Crystal & Case & Functional & Remark & Result \\
\hline
polar orthorhombic (Pca21) Hf0.5Zr0.5O2 with Ti on 12.5% of the cation sites & film orientation (001), biaxial strain +2%, one Hf14Zr14Ti4O64 SQS, switching path: uniform, via Pbcm, oxygen through the cation planes & PBEsol & not checked against measurements & switching barrier 145.2 meV per formula unit; energy of the reversed state relative to the start, with the dopants left in place 0.5 meV per formula unit; spontaneous polarization (half the charge switched along c) 78.8 μC/cm² \\
polar orthorhombic (Pca21) ZrO2 with Be on 3.12% of the cation sites and compensating vacancies on 1.56% of the O sites & Zr31BeO63 SQS (one configuration), (001) film strained biaxially by 0%, collective polarization reversal, o-t-o path & LDA & not checked against measurements & switching barrier 19.5 meV per formula unit; energy of the reversed state relative to the start, with the dopants left in place 4.1 meV per formula unit; spontaneous polarization (half the charge switched along c) 51.1 μC/cm² \\
polar orthorhombic (Pca21) ZrO2 with Ga on 6.25% of the cation sites and compensating vacancies on 1.56% of the O sites & film orientation (001), biaxial strain -2%, one Zr30Ga2O63 SQS, switching path: uniform, polar ↔ spacer layer swap & PBEsol & not checked against measurements; probably an upper bound & switching barrier 36.0 meV per formula unit \\
ZrO2 (polar orthorhombic, No. 29) doped with La and Ta on 6.25% and 6.25% of the cation sites respectively & (001) thin film, 0% epitaxial strain, one Zr28La2Ta2O64 SQS supercell, lowest unconstrained path found for ferroelectric switching of 32 f.u. & r2SCAN+rVV10 & not checked against measurements & switching barrier 20.3 meV per formula unit \\
Be/Hf co-substituted wurtzite GaN with cation-site fractions of 8.33% Be and 8.33% Hf & zero pressure, single Ga40Be4Hf4N48 SQS realization, lowest switching path found with all atoms free to move independently, 48 f.u. & LDA & not checked against measurements & switching barrier 101.8 meV per formula unit \\